Calculated properties

r2SCAN run on LiSiB [P63mc] finished: density = 2.45 g/cm³, energy above competing phases = 109 meV/atom, cohesive energy = 4.25 eV/atom
r2SCAN+rVV10 run on BiC6F3 [P1, triclinic], no spin finished: density = 4.94 g/cm³, cohesive energy = 6.17 eV/atom, states at Fermi level = 0.01 per eV per atom